DFT results

crystal	symmetry	system	theory	remark	result	experiment
MgCdZn6O8	Cm	-	PBE+D3(BJ)	-	CBM effective mass 0.17 mₑ	-
HfZr2CN2	Immm	(001) surface, 19.6 Å film	vdW-DF-cx	doubtful: it includes the strain energy of another functional's geometry	γ_surf 2.8 J/m^2	-
SiO2	I-4	(110) surface, d_slab = 6.3 Å	r²SCAN	doubtful: it includes the strain energy of another functional's geometry	γ_surf 1.8 J/m^2	SiO2 (amorphous): mean surface energy 0.27 J/m² (surface enthalpy)
TiTaCN	R3m	neutral vacant Ti site, 28 atoms per supercell, pure elements as reference	GGA-PBEsol	-	formation energy 4.3 eV	-
Co2Ni2As3P	Pmm2	-	PET-OMat-S (machine-learned potential)	doubtful: the cell and its end members may not have kept one structure	ΔE_mix vs. Pmma CoNiAs2 and Pmma CoNiP2 8.135 meV atom⁻¹	-
Mg6SSe2Te3	Cm	-	PBE+D3(BJ)	-	harmonic mean of the directional hole effective masses 0.598 mₑ	-
NbWS4	C2/m	sheet, 2 layers	PBE+D3(BJ)	-	energy of cleavage 0.6 J/m^2	-
Sb2STe2	R3m	-	HSE06@PBE	-	calculated minimum vertical band gap 0.645 eV	-
PtPb4	P4/nbm	(101) surface, 4.4 Å film	GGA-PBEsol	-	avg. NN distance rNN 2.763 angstrom; extent of the slab's atomic coordinates along the surface normal 3.532 angstrom; minimum nearest-neighbour distance 2.740 angstrom	-
WMoSe3Te	Pmc21	sheet, 1 layer	PBE+D3(BJ)	doubtful	E_vac − E_CBM 3.9 eV	-
Ba2SrTi3O9	P4mm	neutral vacant Ba site (site 2 of 2), 30 atoms per supercell	PBE0	-	calculated energy separation between the highest filled and lowest empty states 0.000 eV	-
GaAlSeS2	Cm	-	GGA-PBEsol	-	CBM effective mass 0.57 mₑ	-